First-principles data

[r2SCAN+D3(BJ)] Hf2S7SeSn2 (space group Pm, #6), neutral S vacancy defect (site 6 of 7), 24-atom supercell: calculated largest energy gap near the Fermi level = 0.402 eV, calculated highest occupied to lowest unoccupied eigenvalue gap = 0.402 eV
[PBEsol+DMFT] Ba4NiO8Sb (space group P2/m, #10): largest persistent d-electron local moment in the paramagnet = 1.052 μ_B, maximum equal-time d-shell moment = 1.390 μ_B
[PBEsol+DMFT] La2Ni2Sn (space group P2/m, #10): calculated VBM–CBM gap = 0.00 eV
[HSE06] Al4AsSb3 (space group P3m1, #156), (11-20) surface, 10.6 Å thick film: electron affinity (EA) = 3.72 eV
[PBEsol+DMFT] IrMnTi4 (space group P4/mmm, #123), substitutional Ag impurity at the Ir site, 1/4 substitution: largest persistent d-electron local moment in the paramagnet = 0.742 μ_B, maximum equal-time d-shell moment = 2.055 μ_B
[PBEsol] Nb2Ru (space group I4/mmm, #139), neutral Nb vacancy defect, 27-atom supercell (remark: doubtful): average DOS within approximately ±0.4 eV of the Fermi level = 0.781 states/eV per atom
[LDA] Cu2MnNi (space group I4/mmm, #139), (100) surface, 5.3 Å thick film (remark: doubtful: it includes the strain energy of another functional's geometry): E_surf = 2.42 J/m²
[BEEF-vdW] CrN5Nb2Ta2 (space group I4mm, #107), (110) surface, 8.6 Å thick film (remark: not the ground state): average DOS within approximately ±0.2 eV of the Fermi level = 0.336 states/eV per atom, spin polarization near the Fermi level = 3.96 %, largest local magnetic moment (spin contribution) = 3.146 μ_B
[r2SCAN+D3(BJ)] Al3Ga4N8Sc (space group Cm, #8), neutral Ga vacancy defect (site 4 of 4), 32-atom supercell: calculated largest energy gap near the Fermi level = 1.385 eV, calculated highest occupied to lowest unoccupied eigenvalue gap = 0.291 eV
[vdW-DF-cx] Ti3Cu2O (space group P4132) (remark: doubtful: it includes the strain energy of another functional's geometry): E_form = -1.06 eV/atom
[PBEsol] CrN6NbW4 (space group P-6m2, #187), neutral W vacancy defect (site 2 of 2), 48-atom supercell (remark: not the ground state; doubtful): average DOS within approximately ±0.4 eV of the Fermi level = 0.487 states/eV per atom, spin polarization near the Fermi level = 8.21 %, net spin magnetic moment per cell = 1.61 μ_B, largest local magnetic moment (spin contribution) = 1.873 μ_B
[PBEsol] AuCu3Al2 (space group C2/c), neutral Al vacancy, 48-atom cell, from the pure elements: ΔEf = 1.57 eV